Sn3Pd2RhY3 [P31m], Ge on the Sn site (GeSn), 1/9 substitution by DFT (PBEsol) -> DOS near E_F (about ±0.4 eV) 0.367 states/eV per atom
ZnCoRuTa [F-43m], neutral Ru monovacancy (VRu), 32 atoms per supercell by HSE06 hybrid DFT -> DOS near E_F (about ±0.4 eV) 0.226 states/eV per atom
TaNb7N4 [P3m1] by r2SCAN meta-GGA -> DOS near E_F (about ±0.4 eV) 0.422 states/eV per atom
Au2Ni7 [P-31m], Cu on the Ni site (CuNi) (next to 6 Au and 6 Ni), 1/21 substitution by r2SCAN meta-GGA -> DOS near E_F (about ±0.4 eV) 1.073 states/eV per atom, spin polarization near the Fermi level -69.34 %, net spin magnetic moment per cell 14.84 Bohr magnetons, maximum site-projected spin moment 0.838 Bohr magnetons
orthorhombic Cu2GeSe3, Cd on the Ge site (CdGe), 1/5 substitution by BEEF-vdW -> DOS near E_F (about ±0.4 eV) 0.325 states/eV per atom
AlGa3N3As [Cm], In on the Al site (InAl) (site 1 of 2), 1/4 substitution by DFT (PBEsol) (remark: doubtful: it relaxed to a cell whose proportions differ from the given one's by over 8%) -> DOS near E_F (about ±0.4 eV) 0.054 states/eV per atom
TiNi6Ge4 [P-6m2] by r²SCAN-L -> DOS near E_F (about ±0.4 eV) 0.593 states/eV per atom
W7Ta [Pm-3], Mn on the W site (MnW) (14-fold site), with 3.57% manganese by r2SCAN meta-GGA -> DOS near E_F (about ±0.4 eV) 0.524 states/eV per atom